Simulation summary

Compound	Space group	Theory	Shear modulus [GPa]	Young's modulus [GPa]
Al<sub>3</sub>Co<sub>4</sub>Si	P4/mmm	DFT-r2SCAN	123	308
V3MnIr4	Cmmm	DFT-r2SCAN	125	323
Sc2RuAl3	P63/mmc	DFT-r2SCAN	75	187
nordenskiöldine (B<sub>2</sub>CaO<sub>6</sub>Sn)	-	DFT-r2SCAN	65	165